DFT results

r2SCAN+rVV10 predicts that Bi₂SbAsSe₂Te₄ (Pm) has an energy of mixing ΔE_mix (reference states: BiSbSeTe₂ and BiAsSeTe₂, both in space group P2/m) of -0.568 meV per atom.